monoclinic Ca2LaScSe4 [P2/m, no. 10] | r2SCAN+rVV10 | modulus of rigidity 40.1 GPa | modulus of elasticity 100 GPa | Poisson ratio 0.25 | crystallographic density Dx 4.84 g/cm^3 | inverse volume compressibility 65.8 GPa | universal elastic anisotropy index 1.2
monoclinic Ba2CaO6U [P21/c, no. 14] | r²SCAN | modulus of rigidity 45.3 GPa | modulus of elasticity 119 GPa | Poisson ratio 0.31 | crystallographic density Dx 6.58 g/cm^3 | inverse volume compressibility 103 GPa | universal elastic anisotropy index 0.08
rhombohedral GeIr3La2 [R-3m, no. 166] | r²SCAN | modulus of rigidity 33.1 GPa | modulus of elasticity 92.8 GPa | Poisson ratio 0.40 | crystallographic density Dx 13.4 g/cm^3 | inverse volume compressibility 157 GPa | universal elastic anisotropy index 11
rhombohedral BBa2Pt6Zn [R-3m, no. 166] | r²SCAN | modulus of rigidity 16.9 GPa | modulus of elasticity 47.6 GPa | Poisson ratio 0.41 | crystallographic density Dx 13 g/cm^3 | inverse volume compressibility 63.3 GPa | universal elastic anisotropy index 15
tetragonal CuIn8Mg2 [P4/mmm, no. 123] | r²SCAN | modulus of rigidity 7.9 GPa | modulus of elasticity 22.6 GPa | Poisson ratio 0.42 | crystallographic density Dx 6.65 g/cm^3 | inverse volume compressibility 48.9 GPa | universal elastic anisotropy index 4.1
hexagonal CuMg3RhY3Zn [P-6, no. 174] | r²SCAN | modulus of rigidity 24.9 GPa | modulus of elasticity 66.2 GPa | Poisson ratio 0.33 | crystallographic density Dx 4.89 g/cm^3 | inverse volume compressibility 64.0 GPa | universal elastic anisotropy index 1.3
monoclinic HKO8P2Zr [P2/c, no. 13] | r²SCAN | modulus of rigidity 25.6 GPa | modulus of elasticity 65.4 GPa | Poisson ratio 0.28 | crystallographic density Dx 2.83 g/cm^3 | inverse volume compressibility 47.6 GPa | universal elastic anisotropy index 1.8
monoclinic GdO12P4Rb [P21/c, no. 14] | r²SCAN | modulus of rigidity 35.8 GPa | modulus of elasticity 89.7 GPa | Poisson ratio 0.25 | crystallographic density Dx 3.78 g/cm^3 | inverse volume compressibility 58.7 GPa | universal elastic anisotropy index 0.63
tetragonal AuGa4Y2Zn3 [P-4m2, no. 115] | r²SCAN | modulus of rigidity 41.4 GPa | modulus of elasticity 108 GPa | Poisson ratio 0.30 | crystallographic density Dx 7.72 g/cm^3 | inverse volume compressibility 91.1 GPa | universal elastic anisotropy index 0.18
hexagonal LaNi3Si2 [P63/mmc, no. 194] | r²SCAN | modulus of rigidity 44.4 GPa | modulus of elasticity 120 GPa | Poisson ratio 0.35 | crystallographic density Dx 6.67 g/cm^3 | inverse volume compressibility 134 GPa | universal elastic anisotropy index 0.99
Ba2CrS3 [Pnma] | r2SCAN+rVV10 | modulus of rigidity 21.5 GPa | modulus of elasticity 56.0 GPa | Poisson ratio 0.30 | crystallographic density Dx 4.38 g/cm^3 | inverse volume compressibility 46.5 GPa | universal elastic anisotropy index 0.54
Y2Rh3IrGa4 [P-4m2] | r²SCAN | modulus of rigidity 32.3 GPa | modulus of elasticity 89.9 GPa | Poisson ratio 0.39 | crystallographic density Dx 8.94 g/cm^3 | inverse volume compressibility 140 GPa | universal elastic anisotropy index 0.29
Sr2SnS4 [Ama2] | r2SCAN+rVV10 | modulus of rigidity 19.4 GPa | modulus of elasticity 49.8 GPa | Poisson ratio 0.28 | crystallographic density Dx 3.75 g/cm^3 | inverse volume compressibility 36.6 GPa | universal elastic anisotropy index 0.34 [experiment: Sr2SnS4 (orthorhombic): density = 3.66 g/cm³ (alternative orthorhombic cell, X-ray density)]
tetragonal NbP2S8 [P-4n2, no. 118] | r²SCAN | modulus of rigidity 7.4 GPa | modulus of elasticity 19.1 GPa | Poisson ratio 0.29 | crystallographic density Dx 2.44 g/cm^3 | inverse volume compressibility 11.0 GPa | universal elastic anisotropy index 4.0
tetragonal GaNiRuV [I-4m2, no. 119] | r²SCAN | modulus of rigidity 80.1 GPa | modulus of elasticity 215 GPa | Poisson ratio 0.34 | crystallographic density Dx 9.19 g/cm^3 | inverse volume compressibility 228 GPa | universal elastic anisotropy index 1.3
Y2PtAgGa4 [Amm2] | r²SCAN | modulus of rigidity 61.1 GPa | modulus of elasticity 154 GPa | Poisson ratio 0.26 | crystallographic density Dx 8.45 g/cm^3 | inverse volume compressibility 104 GPa | universal elastic anisotropy index 0.33
BaNiGa [C2/m] | r2SCAN+rVV10 | modulus of rigidity 7.0 GPa | modulus of elasticity 18.8 GPa | Poisson ratio 0.35 | crystallographic density Dx 5.55 g/cm^3 | inverse volume compressibility 8.8 GPa | universal elastic anisotropy index 12
Y2HfCo2 [Immm] | r²SCAN | modulus of rigidity 32.7 GPa | modulus of elasticity 85.9 GPa | Poisson ratio 0.31 | crystallographic density Dx 7.71 g/cm^3 | inverse volume compressibility 76.4 GPa | universal elastic anisotropy index 0.88
orthorhombic AgAl5Y6 [Cmmm, no. 65] | r²SCAN | modulus of rigidity 34.4 GPa | modulus of elasticity 88.1 GPa | Poisson ratio 0.28 | crystallographic density Dx 4.54 g/cm^3 | inverse volume compressibility 67.3 GPa | universal elastic anisotropy index 3.8
rhombohedral Mo2Nb2V3 [R-3m, no. 166] | r²SCAN | modulus of rigidity 57.0 GPa | modulus of elasticity 155 GPa | Poisson ratio 0.36 | crystallographic density Dx 8.18 g/cm^3 | inverse volume compressibility 186 GPa | universal elastic anisotropy index 1.1
La4O3N2 [C2/m] | r²SCAN | modulus of rigidity 37.6 GPa | modulus of elasticity 99.2 GPa | Poisson ratio 0.32 | crystallographic density Dx 6.02 g/cm^3 | inverse volume compressibility 91.9 GPa | universal elastic anisotropy index 0.95
monoclinic CrO3 [C2/c, no. 15] | r2SCAN+rVV10 | modulus of rigidity 9.0 GPa | modulus of elasticity 23.6 GPa | Poisson ratio 0.31 | crystallographic density Dx 2.92 g/cm^3 | inverse volume compressibility 14.9 GPa | universal elastic anisotropy index 13 [experiment: CrO3 (Ama2): density = 2.74 g/cm³]
monoclinic CSe2Ti6 [C2/m, no. 12] | r²SCAN | modulus of rigidity 73.4 GPa | modulus of elasticity 189 GPa | Poisson ratio 0.29 | crystallographic density Dx 5.69 g/cm^3 | inverse volume compressibility 145 GPa | universal elastic anisotropy index 0.77
tetragonal In4SrY3 [P4/mmm, no. 123] | r²SCAN | modulus of rigidity 24.9 GPa | modulus of elasticity 64.6 GPa | Poisson ratio 0.30 | crystallographic density Dx 6.06 g/cm^3 | inverse volume compressibility 52.9 GPa | universal elastic anisotropy index 3.3